Calculated properties

Compound & Space group & Case & Method & Result \\
\hline
AlBrO & Pmmn & - & r2SCAN+D3(BJ) & density 4.147 g/cm³; mean distance to the nearest neighbour 2.059 Å; lattice constant a 3.277 Å; lattice constant b 3.605 Å; lattice constant c 8.330 Å; mean distance from the Al site to its 4 nearest neighbours 1.935 Å \\
AsIn$_2$N & P3m1 & - & r2SCAN & density 5.934 g/cm³; mean distance to the nearest neighbour 2.380 Å; lattice constant a 3.578 Å; lattice constant c 16.08 Å; mean distance from the As site to its first shell of neighbours 3.267 Å \\
As$_4$O$_7$S & P$\bar{1}$ & at 6 GPa & r2SCAN+D3(BJ) & density 4.628 g/cm³; mean distance to the nearest neighbour 1.749 Å; shortest distance from S to its first shell of neighbours 2.010 Å; longest distance from S to its first shell of neighbours 2.010 Å; change in volume -18.00 % \\
OSeSn & P3m1 & - & r2SCAN+D3(BJ) & density 6.578 g/cm³; mean distance to the nearest neighbour 2.397 Å; lattice constant a 3.582 Å; lattice constant c 19.42 Å; mean distance from the O site to its 3 nearest neighbours 2.222 Å \\
Al$_4$SSeSi$_2$ & Aem2 & - & HSE06 & density 2.536 g/cm³; mean distance to the nearest neighbour 2.395 Å; lattice constant a 7.984 Å; lattice constant b 8.012 Å; lattice constant c 11.27 Å \\
Ba$_2$CaS$_3$ & P$\bar{3}$m1 & - & r2SCAN & density 3.842 g/cm³; mean distance to the nearest neighbour 3.062 Å; lattice constant a 4.364 Å; lattice constant c 10.77 Å; mean distance from the Ca site to its 6 nearest neighbours 2.957 Å \\
Lu5Se4P & I4/mmm & - & r2SCAN & density 9.247 g/cm³; mean distance to the nearest neighbour 2.737 Å; lattice constant a 3.916 Å; lattice constant c 28.61 Å; mean distance from the P site to its 6 nearest neighbours 2.714 Å \\
Ir$_2$Sc$_2$Zn & Immm & - & r2SCAN & density 10.19 g/cm³; mean distance to the nearest neighbour 2.621 Å; lattice constant a 4.069 Å; lattice constant b 5.665 Å; lattice constant c 7.632 Å; mean distance from the Ir site to its first shell of neighbours 2.547 Å \\